DFT results

Pd2MnSn (Fm-3m), (100) surface, ending in half a plane of Pd over MnSn by DFT-r2SCAN → shift of the outer Pd atoms toward the vacuum, relative to the slab midplane -0.28 Å
SnVO4 (Cmmm), (010) surface, ending in O over SnVO2 by r2SCAN+U → shift of the outer O atoms toward the vacuum, relative to the slab midplane 0.01 Å
CoGeO3 (C2/c), (010) surface, ending in 2 O over Co by r2SCAN+U → shift of the outer O atoms toward the vacuum, relative to the slab midplane -0.05 Å
Pt7Zn12(100) slab (#55), top layer a half-occupied layer of Zn, then Zn, Zn, 3 Zn, 2 Pt, 3 Pt, 2 Pt, 3 Zn, Zn, Zn and 2 Zn by DFT-r2SCAN → shift of the outer Zn atoms toward the vacuum, relative to the slab midplane -0.30 Å
ScSe2(20-1) slab (#12), top layer Se, then ScSe by DFT-r2SCAN → shift of the outer Se atoms toward the vacuum, relative to the slab midplane -0.07 Å
Mg3WO6(21-34) slab (#148), top layer MgO, then MgO2 and MgW2O5 by DFT-r2SCAN → shift of the outer O atoms toward the vacuum, relative to the slab midplane 0.01 Å, shift of the outer Mg atoms toward the vacuum, relative to the slab midplane -0.14 Å
PtN2 (Pa-3), (100) surface, ending in N over Pt by DFT-r2SCAN → shift of the outer N atoms toward the vacuum, relative to the slab midplane -0.01 Å
MgZrNi2Bi2 (I-42d), (001) surface, ending in half a plane of Ni over MgZrBi2 by DFT-r2SCAN → shift of the outer Ni atoms toward the vacuum, relative to the slab midplane -0.40 Å
HfTe4(101) slab (#124), top layer Te, then Te and Hf by r2SCAN+rVV10 → shift of the outer Te atoms toward the vacuum, relative to the slab midplane 1.09 Å
MgAu2F8 (P21/c), (011) surface, ending in F over F, Au, F and F by DFT-r2SCAN → shift of the outer F atoms toward the vacuum, relative to the slab midplane -0.23 Å
TlEuMo2O8(101) slab (#126), top layer a half-occupied layer of Tl, then O by DFT-r2SCAN → shift of the outer Tl atoms toward the vacuum, relative to the slab midplane -0.15 Å
ScMgPt2Ga4(100) slab (#38), top layer a half-occupied layer of MgPt, then Ga by DFT-r2SCAN → shift of the outer Mg atoms toward the vacuum, relative to the slab midplane -0.41 Å, shift of the outer Pt atoms toward the vacuum, relative to the slab midplane -0.66 Å